Calculated properties

* In(NH₂)₂(NH₃)-NHIn(NH₂)₂(NH₃) cluster model of InN at the first transition state of indium–nitrogen bond scission by HF₂⁻ in water, 3 further explicit waters, etchant at 1 mol/L, a path on which the metal first binds the new group; at this point: In-F forms: B3LYP-D4/C-PCM In-N bond distance (bond to the leaving group) 2.187 Å, imaginary frequency magnitude 82 1/cm, interatomic distance r(In-F) for the developing bond 2.680 Å, angle between the forming bond and the leaving-group bond 81 °